{"formula": "Zr11VO24", "sg": "#1", "xc": "DFT-r2SCAN", "piezoelectric charge coefficient d_33 along the direction of its maximum [pC/N]": 2.3, "highest longitudinal piezoelectric stress constant [C/m2]": 0.47, "highest e31,f of a substrate-clamped film [C/m2]": 0.37, "hydrostatic piezoelectric strain constant [pC/N]": 1.1, "largest shear piezoelectric strain constant [pC/N]": 3.7}
{"formula": "AgCu6VMo5O24", "sg": "P1", "case": "gap: HSE06, wavelength: 589, thickness: 30", "xc": "r2SCAN+U with independent particles and HSE06's gap, at long wavelengths", "index of refraction n(λ → ∞) at the independent-particle level": 2.12, "Δn(ω→0) in the IPA": 0.087}
{"formula": "ZrCuCd2", "sg": "#139", "xc": "DFT-r2SCAN", "net spin moment [Bohr magnetons per atom]": 0.0}
{"formula": "Pd2BiPo", "sg": "P-6m2", "xc": "DFT-r2SCAN", "E_f [eV/atom]": -0.3}
{"formula": "TiTeSe", "sg": "#12", "xc": "r2SCAN+D4", "width of the spectral range with hyperbolic behavior [eV]": 0.00, "chroma C*": 5, "L* colour parameter": 64, "a*": 5, "CIELAB b*": 0.0, "minimum principal-axis plasma energy ħω_p,min [eV]": 0.69}
{"formula": "Co3N (tricobalt nitride)", "sg": "#182", "xc": "DFT-r2SCAN", "max. atomic moment [Bohr magnetons]": 1.35, "magnetization [T]": 0.00, "magnitude of the spin polarisation P at the Fermi energy [%]": 0.00, "ferromagnetic stabilization energy relative to the lowest competing magnetic order [meV per magnetic atom]": -21}
{"formula": "BaCa2RhO5", "sg": "#71", "case": "(011) surface plane", "xc": "DFT-r2SCAN", "surface formation energy [J/m2]": 1.0}
{"formula": "MnRhAl2", "sg": "#123", "xc": "DFT-r2SCAN", "V/N [Å3/atom]": 13}